Simulation summary

Cd3GaMg5Se9 (space group #1) by HSEsol => ΔEf -1.04 eV per atom
As2In2TeZn (space group #156) by the study of doping limits (r2SCAN+rVV10, against HSE06's band edges) => n-type doping limit below the conduction band minimum -0.22 eV
Au7F48PbSb7Tc (space group #2) by r2SCAN+rVV10 (remark: the magnetic order is undecided) => net spin moment 0.05 μB per atom
Co2ScSi2 (space group #139) by DFT (r2SCAN) => average energy of a set of vacancies 2.35 eV
C16Sc7W9 (space group #166) by DFT (r2SCAN) => shear elastic modulus 207 GPa, Young's modulus 501 GPa
Ge34Sb5 (space group #2) by r2SCAN+rVV10 => shear elastic modulus 39 GPa, Young's modulus 96 GPa
Ag7AuN16P8 (space group #81) by r2SCANh => net spin moment 0.00 μB per atom
As2CaO6 (space group #60) by hybrid DFT (HSE06) => theoretical band gap 5.29 eV
Ag2Al3C (space group #164), (0001) surface plane by DFT (r2SCAN) => work function 4.22 eV
Rb4S21Sc15 (space group #8) by DFT (r2SCAN) => net spin moment 0.00 μB per atom
Ba7O24Ti8 (space group #221) by r2SCAN+rVV10 => ΔEf -3.31 eV per atom
GdSc22CrTe12Se24 (space group Pmm2) by r2SCAN+rVV10 (remark: the magnetic order is undecided) => net spin moment 0.07 μB per atom
Mg3CdSe4 (space group Pmn21) by HSE06+D3 => ΔEf -1.23 eV per atom
Lu2Zr11C12 (space group P-3) by DFT (r2SCAN) => ΔEf -0.92 eV per atom
In2MoO6 (space group #136) by G₀W₀@r2SCAN (with r2SCAN's spin-orbit coupling added) => theoretical direct bandgap Eg,dir (G0W0 with SOC) 2.40 eV, theoretical ΔEg (direct minus fundamental, SOC-corrected G0W0) 0.00 eV
GaSi18As6 (space group P-31m) by DFT (r2SCAN) => ρ_calc 3.12 g/cm^3, energy relative to competing phases 95 meV/atom, E_coh 4.15 eV per atom, DOS at EF 0.19 per eV per atom
As5C6Hf10 (space group #194) by DFT (r2SCAN) => net spin moment 0.00 μB per atom
CaF6HgRb2 (space group #11) by DFT (r2SCAN) => ΔEf -2.94 eV per atom
Al2Si2Se7 (space group C2) by DFT (r2SCAN) => shear elastic modulus 18 GPa, Young's modulus 44 GPa
HfO15Pb5Si4 (space group #1) by hybrid DFT (HSE06) => theoretical band gap 2.90 eV
Ac2O4Zn (space group #138) by DFT (r2SCAN) => theoretical band gap 1.75 eV
B2KNaO5Zn (space group #2) by DFT (r2SCAN) => ρ_calc 3.04 g/cm^3, energy relative to competing phases 26 meV/atom, E_coh 5.24 eV per atom
Ni3O6Pb2Zn (space group #129) by r2SCAN+U => net spin moment 0.00 μB per atom
CaCoRuSi2 (space group #67) by DFT (r2SCAN) => volume 15.9 Å³ per atom
AgBeGaTe3 (space group #8) by r2SCAN+rVV10 => ΔEf -0.33 eV per atom
NaPSr (space group #216) by GW (G₀W₀@r2SCAN) => theoretical band gap 2.73 eV
CaHK3O8P2 (space group #12) by DFT (r2SCAN) => bulk modulus B 58 GPa
Sr3Bi2Al2O3 (space group P-62c) by r2SCANh => volume 24.9 Å³ per atom
Pt2ReTa4 (space group #139) by DFT-PBEsol => ΔEf -0.47 eV per atom
Al3As4RbSn (space group #156) by hybrid DFT (HSE06) => theoretical band gap 1.29 eV
FeMo3S4 (space group #2), neutral Mo vacancy by DFT (r2SCAN) => change in net magnetic moment per vacancy 0.00 μ_B
Au3Fe10Mn3N14 (space group #166) by DFT (r2SCAN) => shear elastic modulus 62 GPa, Young's modulus 165 GPa